Simulation summary

diamond cubic Si [Fd-3m], gold–chromium defect pair (Au_Si–Cr_i), charge -1, spin 2, about Cs symmetry, nucleus: Si with 4 Si at 2.32 to 2.42 Å and 1 Cr at 2.51 Å, 2.51 Å from the atom with the most spin by DD-PBE0 on HSE06 geometries (remark: sensitive to the k-mesh; the isotropic part lacks core polarization) => ²⁹Si isotropic hyperfine coupling constant 9.40 MHz, ²⁹Si anisotropic hyperfine parameter b (with A∥ = a + 2b) 1.18 MHz
4H-SiC, scandium–carbon defect pair (Sc_Si–C_i), 4H polytype, charge -2, spin 1/2, on the quasi-cubic site of Si, about Cs symmetry, nucleus: Si with 4 C at 1.73 to 1.88 Å, 1.73 Å from the atom with the most spin, mean of 2 alike by DD-PBE0 on HSE06 geometries (remark: the isotropic part lacks core polarization) => ²⁹Si isotropic hyperfine coupling constant 12.5 MHz, ²⁹Si anisotropic hyperfine parameter b (with A∥ = a + 2b) -1.10 MHz
ferroelectric orthorhombic HfO2, silicon–silicon defect pair (Si_Hf–Si_Hf), charge -1, spin 1/2, about C1 symmetry, nucleus: Si with 6 O at 1.79 to 1.87 Å, part of the defect, 3.12 Å from the atom with the most spin by PBEsol on HSE06 geometries (remark: this charge is never the stable one; the electron may be partly the host's own; the isotropic part lacks core polarization) => ²⁹Si isotropic hyperfine coupling constant -49.1 MHz, ²⁹Si anisotropic hyperfine parameter b (with A∥ = a + 2b) -1.93 MHz
β-Si3N4 [P6_3/m], aluminum–magnesium defect pair (Al_Si–Mg_Si), charge 0, spin 1/2, about C1 symmetry, nucleus: Si with 4 N at 1.72 to 1.74 Å, 1.73 Å from the atom with the most spin, mean of 2 alike by HSE06 (remark: the isotropic part lacks core polarization) => ²⁹Si isotropic hyperfine coupling constant 27.3 MHz, ²⁹Si anisotropic hyperfine parameter b (with A∥ = a + 2b) 0.30 MHz
α-quartz SiO2 [P3221], Sn on Si's site next to Zr on Si's site, charge +1, spin 1/2, about C1 symmetry, nucleus: Si with 4 O at 1.60 to 1.61 Å, 3.38 Å from the atom with the most spin by r²SCAN on HSE06 geometries (remark: the isotropic part lacks core polarization) => ²⁹Si isotropic hyperfine coupling constant 1.76 MHz, ²⁹Si anisotropic hyperfine parameter b (with A∥ = a + 2b) -0.38 MHz
zinc-blende SiGe [F-43m], Sn on Ge's site next to a vacancy of Si, an ordered alloy, charge -1, spin 1/2, about Cs symmetry, nucleus: Si with 4 Ge at 2.39 to 2.41 Å, 2.41 Å from the atom with the most spin, mean of 2 alike by HSE06 (remark: sensitive to the k-mesh; the isotropic part lacks core polarization) => ²⁹Si isotropic hyperfine coupling constant -7.42 MHz, ²⁹Si anisotropic hyperfine parameter b (with A∥ = a + 2b) -4.56 MHz
zircon-type HfSiO4, substitutional manganese on the hafnium site, charge +2, spin 5/2, about Cs symmetry, nucleus: Si with 4 O at 1.60 to 1.66 Å, 2.64 Å from the atom with the most spin by DD-PBE0 on HSE06 geometries (remark: the isotropic part lacks core polarization) => ²⁹Si isotropic hyperfine coupling constant -3.85 MHz, ²⁹Si anisotropic hyperfine parameter b (with A∥ = a + 2b) -0.69 MHz